Q: What does LAK on r2SCAN geometries give for an In atom (bonded to 5 O; 3.49 Å from the defect) at interstitial H (charge -1; as H on metal; nearest metals Zn at 1.7 Å, Zn at 1.7 Å, Ga at 2.8 Å, Zn at 3.4 Å and Ga at 3.5 Å) in amorphous InGaZnO4 (remark: such values missed their lab check, which had only other elements; a learned potential made the glass; usually not the lowest form at this charge; includes a lasting rearrangement of the glass)?
A: The quadrupole coupling constant C_Q of ¹¹⁵In is 266 MHz.

Q: What does r2SCAN-D4//ωB97X-D3(BJ) give for dissociative electron attachment to gas-phase AlH₃(OH₂) yielding H⁻ and AlH₂(OH₂) (remark: not checked against measurements)?
A: The thermodynamic energy threshold E_thr at 0 K is 2.87 eV.

Task: estimate the transition-state theory on rev-vdW-DF2//r2SCAN+rVV10 (no better than guessing on published processes) result for the initial uptake of HfCl4 after the inhibitor (dimethylamino)trimethylsilane (100 Pa; a layer with a one-molecule gap in each cell wherever it stays) on bare Cu(111) versus amorphous SiO2 with 4.1 OH per nm² (precursor at 10 Pa) (remark: this method missed its lab check on sticking probabilities; first steps on ideal surfaces, not a film's selectivity; one patch of a glass that a learned potential made; the limits are for a further step that takes 1 s or no time; the slab has a lower form; this approach missed its lab check on selectivity; uptake on SiO2 may be too high).
Answer: lower bound on the base-10 logarithm of the uptake rate on Cu(111) relative to SiO₂ at 150 °C -5.7, lower bound on the base-10 logarithm of the uptake rate on Cu(111) relative to SiO₂ at 250 °C -6.8, upper bound of log_10(r_Cu(111)/r_SiO₂), r = uptake rate, at 150 °C 3.1 and upper bound of log_10(r_Cu(111)/r_SiO₂), r = uptake rate, at 250 °C 3.4

Q: What does HSE06 hybrid DFT give for Al on Si's site next to interstitial H in diamond cubic Si (Fd-3m) (in its lowest form at each charge)?
A: The algebraically smallest eigenvalue of Pij, the elastic dipole tensor, in the 0 charge state (positive if the crystal expands) is 6.4 eV, the intermediate principal elastic dipole component, charge 0 (sign convention: positive = expansive) is 7.5 eV and the P1 in the 0 charge state (elastic dipole principal values ordered P1 ≥ P2 ≥ P3, positive for dilatation of the crystal) is 8.5 eV.

Task: estimate the r2SCAN-D4//ωB97X-D3(BJ) result for the gas-phase ion-pair formation e⁻ + GaCl(OEt) → Ga(OEt)⁺ + Cl⁻ + e⁻ (remark: not checked against measurements).
Answer: thermodynamic energy threshold E_thr at 0 K 7.60 eV

Q: What does rev-vdW-DF2 give for the reaction AlCpI* → AlI* + (Cp)* on Al/Co-terminated CoAl(110) (remark: this method puts whole depositions too far uphill)?
A: The reaction energy relative to isolated adsorbed species, without coadsorbate interactions is 0.20 eV.

Task: estimate the r2SCAN + defect scattering theory result for copper substituting for silicon in tungsten disilicide (No. 139) (remark: not checked against measurements; only the initial slope, as a whole at.% may add far less; may not be converged with the cell's size).
Answer: average residual resistivity per at.% over crystal directions, dilute limit 66.3 μΩ cm per at.%, a-axis residual resistivity per atomic percent in the dilute limit 72.0 μΩ cm per at.% and c-axis residual resistivity per atomic percent in the dilute limit 54.8 μΩ cm per at.%

Q: What does r2SCAN meta-GGA give for the Cu(001)/Rh(001) interface between fcc Cu and fcc Rh (listed from the bottom up, matched at 10:9 surface cells, strained by up to 0.4%, each crystal's close-packed rows turned from the last one's by 18°) (remark: this method missed its lab check; an idealized interface; it has moments that may be an artifact)?
A: The adhesion work of Rh atop Cu is 3.38 J m⁻².

Q: What does LAK on r2SCAN geometries give for an O atom (bonded to 1 In and 3 Zn; 2.78 Å from the defect) at an O vacancy (charge +2; the missing O was bonded to 1 In and 3 Zn; nearest metals Zn at 2.1 Å, In at 2.2 Å, Zn at 2.3 Å, Zn at 2.4 Å and In at 3.4 Å) in a-InZnO (In:Zn = 1:3) (remark: such values missed their lab check; a learned potential made the glass; includes a lasting rearrangement of the glass)?
A: The C_Q(¹⁷O) is -2.00 MHz.

Q: What does r2SCAN-D4//ωB97X-D3(BJ) give for the gas-phase dissociation Cu(dmap) → Cu + dmap (dmap: 1-dimethylamino-2-propoxo) (remark: not checked against measurements)?
A: The ΔE_diss(0 K) is 2.89 eV.

Task: estimate the optB88-vdW//rev-vdW-DF2 result for ligand loss from Al(CH₃CH(CH₂)CH₃)2Br* to give Al(CH₃CH(CH₂)CH₃)Br* and CH₃CH(CH₂)CH₃* on aluminum/scandium-terminated Al₃Sc(111) (remark: this method puts whole depositions too far uphill).
Answer: reaction energy relative to isolated adsorbed species, without coadsorbate interactions 0.02 eV

Q: What does r2SCAN+rVV10 on rescaled rev-vdW-DF2 geometries give for As in place of one Al atom in the top plane of the Al/Rh-terminated RhAl(110) surface (remark: the same calculation in rev-vdW-DF2 missed its lab check on pure metals)?
A: The substitution energy of As for Al (As referenced to gas-phase AsH₃ minus 3/2 H₂, Al to solid Al) is -0.18 eV and the E_seg (vs. equivalent site 4.3 Å deep, negative when this site is preferred) is -2.35 eV.

Q: What does r2SCAN+rVV10 give for P21/c ZrO₂ with 6.25% of the cations replaced by Sn (stress-free, one quasi-random Zr30Sn2O64 cell)?
A: The average Bader charge of Sn is 2.60 e, the average Bader charge of Zr is 2.68 e and the average Bader charge of O is -1.34 e.

Task: estimate the LAK on r2SCAN geometries result for a Zn atom (bonded to 5 O; to 4 O without the defect; 2.60 Å from the defect) at interstitial H (charge +1; as a hydroxyl; nearest metals Zn at 2.5 Å, Zn at 2.6 Å, In at 2.8 Å, Zn at 2.8 Å and Zn at 2.9 Å) in non-crystalline In–Ga–Zn oxide with [In]:[Ga]:[Zn] = 1:1:2 (remark: such values missed their lab check; a learned potential made the glass).
Answer: zinc-67 quadrupolar coupling C_Q 15.4 MHz

Q: What does r2SCAN + Boltzmann transport with a constant relaxation time give for SnY₃C (No. 221) (r2SCAN structure) (remark: this method missed its lab check on Hall coefficients for a constant mean free path)?
A: The weak-field ordinary Hall coefficient at 295 K is -6.47 ×10⁻¹⁰ m³/C.

Q: What does r2SCAN+rVV10 give for P21/c Hf₀.₅Zr₀.₅O₂ with 3.12% of the cations replaced by Ge (stress-free, one quasi-random Zr16Hf15GeO64 cell)?
A: The average Bader charge of Ge is 2.51 e, the average Bader charge of Hf is 2.72 e, the average Bader charge of Zr is 2.68 e and the average Bader charge of O is -1.35 e.